{"formula": "BaAg2SnS2Se2", "sg": "C2", "case": "(001)-plane biaxial strain: -2%", "xc": "HSE", "remark": "without LO-TO splitting", "top zone-centre optical mode [cm⁻¹]": 346}
{"formula": "Cs2LiInF6", "sg": "P-3m1", "xc": "HSE06+BSE", "EB of the lowest-lying direct exciton [eV]": 2.490, "E_opt (first bright exciton) [eV]": 5.685, "refractive index n at 589 nm with electron-hole interaction": 1.546}
{"formula": "Y3Si2N3O4", "sg": "I-4m2", "xc": "GGA-PBEsol", "single-crystal elastic constant C33 [GPa]": 282.8, "single-crystal elastic constant C44 [GPa]": 157.2, "ν (Hill average)": 0.260, "vL (polycrystal) [km/s]": 8.298, "shear sound speed (polycrystalline) [km/s]": 4.725, "ΘD (elastic) [K]": 717.1}
{"formula": "LaPdGaN", "sg": "P4/nmm", "xc": "HSE", "formation energy from the elements [eV per atom]": -1.05}
{"formula": "Ga2Al2P3Sb", "sg": "C2", "xc": "optB88-vdW", "theoretical lowest direct band-gap energy E_dir [eV]": 1.156}
{"formula": "B4NP2As", "sg": "Pm", "xc": "r2SCAN+rVV10", "theoretical lowest direct band-gap energy E_dir [eV]": 0.442}
{"formula": "Cs2TiBr5I", "sg": "I4mm", "xc": "optPBE-vdW", "remark": "doubtful", "effective mass of electrons [m_0]": 2.19}
{"formula": "MoVSe4", "sg": "P-6m2", "case": "at the lattice parameters of MoVS4", "xc": "HISS", "magnetization M [μ_B/atom]": 0.17}